{"compound": "anti-CdI2-type Ti2O", "system": "crystal structure from r2SCAN", "method": "HSE06", "average Fermi velocity [×10⁵ m/s]": 6.08}
{"compound": "hexagonal GaN (P63mc) in which O substitutes for 1.39% of the N (dopant concentration 6.1×10²⁰ cm⁻³)", "system": "periodic dopants in charge state q = 0, undoped lattice parameters from r2SCAN, w/o SOC", "method": "r²SCAN", "remark": "not checked against measurements", "Fermi energy above the conduction band edge for jellium doping of the pure host to the same electron density [eV]": 0.970}
{"compound": "elementary step CoCl2* + SiI3* → CoCl* + SiClI3* on Co/Si-terminated CoSi(100)", "method": "RPBE//rev-vdW-DF2", "remark": "only an estimate, as no saddle converged; further bonds break past the saddle", "ETS − EIS, with the reactants adsorbed separately as the initial state [eV]": 0.65}
{"compound": "C", "space_group": "#227", "system": "substitutional aluminum, [defect] = 1×10²⁰ cm⁻³, q = -1, ignoring scattering from mobile carriers", "method": "PBEsol (partly with r²SCAN force constants) + T-matrix and Boltzmann transport", "remark": "the same calculation in r2SCAN missed its lab check on dopants that give free carriers", "lattice thermal conductivity at room temperature with defect scattering from the mass difference only [W/(m K)]": 1110, "lattice thermal conductivity at room temperature with defect scattering from force-constant changes only [W/(m K)]": 947}
{"compound": "Hf2Si", "space_group": "#140", "system": "crystal structure from r2SCAN", "method": "r²SCAN + Boltzmann transport with a constant mean free path", "remark": "this method missed its lab check; a component's sign depends on the scattering that is assumed; so anisotropic that a polycrystal's value can lie far from the mean", "ordinary low-field Hall coefficient RH for B ∥ a at 295 K (negative for electrons) [×10⁻¹⁰ m³/C]": -0.512, "ordinary part of the weak-field Hall coefficient at 295 K for H//c (RH < 0 if electron-like) [×10⁻¹⁰ m³/C]": 15.2, "direction-averaged ordinary low-field Hall coefficient RH at 295 K (negative for electrons) [×10⁻¹⁰ m³/C]": 4.72}
{"compound": "amorphous InGaZnO4 surface bearing 6.9 OH groups per nm²", "system": "HfCl4 adsorbed on a full inhibitor layer of (dimethylamino)trimethylsilane (bound by SiMe3(NMe2) + H* → SiC3H9* + C2H7N; 3.4 per nm²), surface cell area 1.16 nm², p = 10 Pa", "method": "transition-state theory on ωB97M-V//r²SCAN+rVV10", "remark": "not checked against measurements; one patch of a glass that a learned potential made; the slab has a lower form; with estimated vibrations", "common logarithm of the fraction of sites occupied by the intact molecule at equilibrium at 250 °C, disregarding reactions": -9.3}
{"compound": "beta-Si3N4 (0001) surface bearing 6.0 NH2 and 6.0 NH per nm²", "system": "etch step (*N)2(*NH)Si(NH2) + FNO(g) → (*N)2(*NH)SiF + NH2(NO)(g) (FNO replacing NH2), surface area of 1.50 nm² per cell", "method": "r²SCAN+rVV10", "remark": "this method missed its lab check on barriers; a lower path may exist", "Ea from the adsorbed state [eV]": 0.74, "ETS − E_separated reactants [eV]": 0.31, "reverse activation barrier relative to the adsorbed products [eV]": 2.44}
{"compound": "a free-standing (011) film of 8 cation layers cut from polar orthorhombic (Pca21) Hf0.5Zr0.5O2", "system": "polar axis c, Hf and Zr in alternate planes, with 2 × (F⁻ added on the positive face and O replaced by F on the negative face) per 37 Å² cell, faces named by its polarization as cut", "method": "HSE06 on r²SCAN+rVV10 geometries", "remark": "not checked against measurements; the film left that phase as it relaxed, and what it became depends on the search; rough, as the bare film leaves this phase", "reaction energy ΔEr of the bare film with HF, releasing H2O, per pair of charges placed on the faces (negative if exothermic) [eV]": -1.401}
{"compound": "amorphous In-Ga-Zn-O (In:Ga:Zn = 2:1:1)", "system": "Ga atom (bonded to 5 O at 1.90 to 1.99 Å), no defects, quench #2", "method": "r²SCAN with semicore states", "remark": "such values missed their lab check; a learned potential made the glass", "⁷¹Ga quadrupolar coupling constant C_Q [MHz]": 12.0}
{"compound": "OCFO adsorbed on the Cu(111) surface", "method": "optB88-vdW//rev-vdW-DF2", "remark": "the same calculation in rev-vdW-DF2 missed its lab check", "energy of formation from H2O(g), CH4(g), HF(g) and H2(g) [eV]": 1.62}
{"compound": "amorphous Al2O3 between TiN(001) electrodes with 5.2 more O per nm²", "system": "O atom (bonded to 4 Al at 1.82 to 2.14 Å; 4.6 Å from the defect's centre; 4.0 Å into the amorphous Al2O3 from the electrode's outer plane) at an O vacancy (1.9 Å into the amorphous Al2O3 from the electrode's outer plane) in a stack", "method": "r²SCAN ΔSCF", "remark": "atoms' shifts narrowly missed their lab check; one small model of the interface; the stack has a lower, rebuilt form", "ΔBE (O 1s, same atom, with defect minus without) [eV]": 1.15}
{"compound": "aqueous cleavage of the Si-O bond of Si(OH)2-O in the ring Si(OH)2O(Si(OH)2O)2 (a cluster model of strained SiO2) by acid hydrolysis with H3O⁺", "system": "associative attack at 1 molar etchant, with 3 more water molecules included explicitly", "method": "ωB97M-V/SMD//B3LYP-D4", "remark": "this method missed its lab check; probably too high, as the hydronium must stay beside the bond", "gas-phase electronic contribution to the activation free energy at 25 °C [kJ mol⁻¹]": -61.2, "continuum solvation component of the Gibbs free energy barrier at 25 °C [kJ mol⁻¹]": 73.1, "zero-point vibrational energy (ZPVE) contribution to the Gibbs energy of activation at 25 °C [kJ mol⁻¹]": 13.5, "thermal enthalpy correction to ΔG‡ (excluding ZPE) at 25 °C [kJ mol⁻¹]": -6.6, "entropy correction (-TΔS) to the Gibbs activation energy at 25 °C [kJ mol⁻¹]": 69.5}
{"compound": "SiO2(101) (α-cristobalite, single SiOH: 4.9 nm⁻²)", "system": "C atom (in C2H6AlO3; bonded to 2 H, O and Al) of the adsorbed product of the step O-AlMe2* + O3 → O-AlMe(CH2-OOOH)* (earlier: AlMe3 monomer binds at O-H and loses Me as CH4), coverage = 0.61/nm2", "method": "PBEsol ΔSCF on r²SCAN+rVV10 geometries", "remark": "its lab check passed, but had no case like this; the product may have lower forms", "C 1s core ionization energy (relative to the vacuum level of the surface with no adsorbate, calibrated using one experimental peak) [eV]": 290.75}
{"compound": "gaseous Ge(SiMe3)Cl3", "system": "name: trichloro(trimethylsilyl)germane", "method": "B2GP-PLYP-D3(BJ)//ωB97X-D3(BJ)", "vertical ionization potential [eV]": 9.86}
{"compound": "clean molybdenum (110) surface", "system": "reaction MoCl5 → MoCl5* (between the inhibitors) at a full inhibitor layer of butylamine (bound by BuNH2 → C4H10N* + ½ H2; 5.9 per nm²), A = 1.54 nm² per cell", "method": "optB88-vdW//r²SCAN+rVV10", "remark": "not checked against measurements; the inhibitors move aside, over an unknown barrier; the top may be a constrained point on the way into the layer", "energy of the transition state with respect to the separated reactants [eV]": 0.89}
{"compound": "interstitial B at the Σ5 (210)[001] symmetric tilt grain boundary in fluorite NiSi2", "system": "Γ = 1/1.30 atoms/nm²", "method": "PBEsol", "remark": "not checked against measurements", "E_seg at the most stable site, relative to a bulk NiSi2 interstitial site (negative = bound) [eV]": -3.34}
{"compound": "HCl adsorbed on bare Ge(111), with adatoms and rest atoms (2×2)", "system": "coverage 0.60 per nm², intact", "method": "r²SCAN+rVV10", "surface deformation energy [eV]": 0.02, "adsorbate distortion energy [eV]": 0.03, "adsorbate-surface interaction energy relative to the deformed fragments [eV]": -0.36, "nonlocal dispersion contribution to the adsorption energy [eV]": -0.10, "ΔZPE_ads [eV]": 0.02, "highest adsorbate harmonic frequency [cm^-1]": 2329}
{"compound": "loss of H⁺ and H2O from the neutral complex [Nb(C4H4O6)(OH)3(H2O)] to form [NbO(C4H4O6)(OH)2]⁻ in water", "system": "ligand, in any protonation state: L-tartrate", "method": "ωB97M-V/SMD//B3LYP-D4 with 12 explicit outer waters", "remark": "this method missed its lab check; the method's mean absolute error on like measurements is 1.6 log units", "dissociation constant (pKa, 25 °C)": 3.1, "standard reaction Gibbs energy at 25 °C [kJ mol⁻¹]": 18.0}
{"compound": "polar orthorhombic (Pca21) ZrO2 with Ti on 6.25% of the cation sites", "system": "(001) film at -1% biaxial strain, one quasi-random Zr30Ti2O64 cell", "method": "r²SCAN+rVV10", "average AIM (Bader) charge of Ti [e]": 2.36, "average AIM (Bader) charge of Zr [e]": 2.69, "average AIM (Bader) charge of O [e]": -1.33}
{"compound": "amorphous HfO2 capacitor with TiN(001) electrodes and 5.2 excess O atoms per nm²", "system": "Hf atom (bonded to 7 O at 2.07 to 2.24 Å and 1 N at 2.73 Å; bonded to the added O; 2.6 Å into the amorphous HfO2 from the electrode's outer plane) at interstitial O (1.8 Å into the amorphous HfO2 from the electrode's outer plane) in a stack", "method": "LAK ΔSCF on r²SCAN geometries", "remark": "atoms' shifts narrowly missed their lab check; one small model of the interface; the stack has a lower, rebuilt form; includes a wider rearrangement of the stack; atoms move off their sites; the frozen core made Hf's shifts 21% too large in test molecules", "ΔBE (Hf 4f, same atom, with defect minus without) [eV]": -0.16}
{"compound": "adsorbate-free W(110)", "system": "surface W atom (bonded to 10 W, and to F of the adsorbate; level with the adsorbate-free surface's top heavy atom; one of 2 alike) beside reacted hexafluorobutadiene (split into 3 × F (on W) and C4F3 (on W)), coverage = 0.88/nm2", "method": "r²SCAN+rVV10", "remark": "other products may be lower", "length of the shortest tungsten–tungsten bond [Å]": 2.63, "longest W–W bond [Å]": 3.22, "W–F(ads) bond length [Å]": 2.08}
{"compound": "Al3Sc", "space_group": "Pm-3m", "system": "Co on Al's site", "method": "PBEsol on r²SCAN geometries", "remark": "not checked against measurements", "dissolution energy of Co with elemental bulk Co and Al as reference states [eV]": 0.11}
{"compound": "WCl5 on the hydroxylated (0001) face of alpha-phase Al2O3 bearing 15.3 bridging OH nm⁻²", "system": "coverage 0.73 per nm², reacted: WOHCl5 (with OH from the surface, unbound)", "method": "ωB97M-V//r²SCAN+rVV10", "remark": "not checked against measurements; other products may be lower", "energy of reactive adsorption from the gas phase, negative for exothermic adsorption [eV]": -1.51}
{"compound": "gas-phase dissociative ionization e⁻ + PH2(OEt) → PH2 + OEt⁺ (rearranged) + 2 e⁻", "method": "PBE0-D3(BJ)//ωB97X-D3(BJ)", "remark": "not checked against measurements", "0 K thermochemical threshold energy [eV]": 9.56}